First-principles data

When CoFrBr3 (space group No. 194) is calculated with r2SCAN+U+rVV10, the mean electron effective mass is 25.00 m_e.

When V2MgO4 (space group No. 1) is calculated with r2SCAN+U, the mean electron effective mass is 4.60 m_e.

When C20H10F8O4 (space group No. 2) is calculated with r2SCAN+rVV10, the mean electron effective mass is 4.40 m_e.

We ran r2SCAN+rVV10 on Al2Ag2TeSe3 (space group No. 5) and found that its mean electron effective mass is 0.17 m_e.

We ran r2SCAN+rVV10 on Sr4SbPBr2 (space group No. 10) and found that its mean electron effective mass is 0.44 m_e.

We ran r2SCAN+U on BiCoF5 (space group C2/c) and found that its mean electron effective mass is 43.00 m_e.

When Mo3FrO8 (space group No. 164) is calculated with r2SCAN+U, the mean electron effective mass is 2.60 m_e.

We ran r2SCAN meta-GGA on ZnRb2F6 (space group No. 225) and found that its mean electron effective mass is 4.80 m_e.

We ran r2SCAN+rVV10 on OsAg2BaCl8 (space group No. 2) and found that its mean electron effective mass is 13.00 m_e.

We ran r2SCAN meta-GGA on marcasite-type NiSe2 (space group Pnnm) and found that its mean electron effective mass is 1.10 m_e.

When Ba2YB2O6Cl (space group No. 11) is calculated with r2SCAN meta-GGA, the mean electron effective mass is 1.10 m_e.

When C17H15BrO4 (space group No. 2) is calculated with r2SCAN+rVV10, the mean electron effective mass is 14.00 m_e.

We ran r2SCAN meta-GGA on alpha-zinc pyrovanadate (space group No. 15) and found that its mean electron effective mass is 3.00 m_e.

When (NH4)2CuF4·2H2O (space group No. 15) is calculated with r2SCAN+rVV10, the mean electron effective mass is 42.00 m_e.

When KMoH2Cl8 (space group P-1) is calculated with r2SCAN+U+rVV10, the mean electron effective mass is 3.50 m_e.

When IrRb3F6 (space group No. 12) is calculated with r2SCAN meta-GGA, the mean electron effective mass is 4.50 m_e.